First-principles data

amorphous InZnO_x (In/Zn = 1/1), O atom (bonded to 4 In; 2.86 Å from the defect) at an O vacancy holding two H (charge 0; as two H on metals; the missing O was bonded to 3 In and 1 Zn; nearest metals Zn at 1.9 Å, In at 2.1 Å, In at 2.2 Å, In at 2.8 Å and In at 3.0 Å) by r²SCAN (remark: not checked against measurements; a learned potential made the glass; with the core hole its sign may differ) => O 1s XPS binding energy shift (initial-state approximation) referenced to the mean of all O sites in the defect-free film 0.54 eV, O 1s BE shift (initial state only, same atom, defective minus pristine) 0.16 eV
amorphous Ga-Zn oxide (Ga:Zn = 2:1), O atom (neighbours Ga at 1.81 Å (which has 4 O), Ga at 1.87 Å (4 O), Zn at 2.05 Å (5 O); 3.09 Å from the defect) at an O vacancy holding one H (charge +1; as H on metal; the missing O was bonded to 3 Ga; nearest metals Ga at 1.7 Å, Ga at 2.1 Å, Ga at 3.0 Å, Ga at 3.0 Å and Zn at 3.1 Å) by r²SCAN (remark: not checked against measurements; a learned potential made the glass; without the cell's charged background, about 0.2 eV higher per unit of positive charge; with the core hole its sign may differ) => O 1s XPS binding energy shift (initial-state approximation) referenced to the mean of all O sites in the defect-free film 0.80 eV, O 1s BE shift (initial state only, same atom, defective minus pristine) -0.16 eV
amorphous multicomponent oxide with In, Ga and Zn cations in a mole ratio of 3:2:1, O atom (bonded to 2 In and 2 Ga; 3.69 Å from the defect) at interstitial H (charge -1; as H on metal; nearest metals In at 1.8 Å, In at 1.9 Å, Ga at 2.9 Å, Ga at 3.0 Å and Ga at 3.1 Å) by r²SCAN (remark: not checked against measurements; a learned potential made the glass; usually not the lowest form at this charge; includes a lasting rearrangement of the glass; without the cell's charged background, about 0.2 eV higher per unit of positive charge; with the core hole its sign may differ) => O 1s XPS binding energy shift (initial-state approximation) referenced to the mean of all O sites in the defect-free film -0.13 eV, O 1s BE shift (initial state only, same atom, defective minus pristine) 0.02 eV
amorphous multicomponent oxide with In, Ga and Zn cations in a mole ratio of 1:1:2, O atom (bonded to 2 Ga and 1 Zn; 3.44 Å from the defect) at interstitial H (charge -1; as H on metal; nearest metals Zn at 1.6 Å, Zn at 1.9 Å, Ga at 2.5 Å, Zn at 2.6 Å and Ga at 3.0 Å) by r²SCAN (remark: not checked against measurements; a learned potential made the glass; usually not the lowest form at this charge; without the cell's charged background, about 0.2 eV higher per unit of positive charge; with the core hole its sign may differ) => O 1s XPS binding energy shift (initial-state approximation) referenced to the mean of all O sites in the defect-free film -0.04 eV, O 1s BE shift (initial state only, same atom, defective minus pristine) -0.05 eV